{"compound": "Pb4Sn4S4Te3Se", "space_group": "Cm", "method": "LDA", "remark": "doubtful", "hole mass (harmonic mean over directions) [m_e]": 0.135}
{"compound": "MnFeNi6", "space_group": "P4/mmm", "method": "LDA", "density of states within about 0.4 eV of the Fermi level [states/eV per atom]": 0.976, "spin polarisation near the Fermi level [%]": -12.46, "largest spin moment on one atom [μB]": 2.959}
{"compound": "Au3In3BiSb2", "space_group": "P3m1", "method": "PBEsol", "remark": "without LO-TO splitting", "highest zone-center phonon frequency [cm-1]": 128}
{"compound": "MnNi3Sn8", "space_group": "P422", "method": "MACE-MPA-0 (machine-learned potential)", "shear modulus (Hill average) [GPa]": 32.14, "Young's modulus (Hill average) [GPa]": 84.41, "highest zone-centre vibration of the computed cell [cm⁻¹]": 167.5, "energy of mixing from NiSn2 and MnSn2 in the I4/mcm structure [meV/atom]": 15.51, "Poisson's ratio (Hill average)": 0.313, "longitudinal speed of sound in a polycrystal [km/s]": 3.778}